At the r2SCAN+SOC level, RhTa (Pmma) shows a volume of 16 Å³/atom.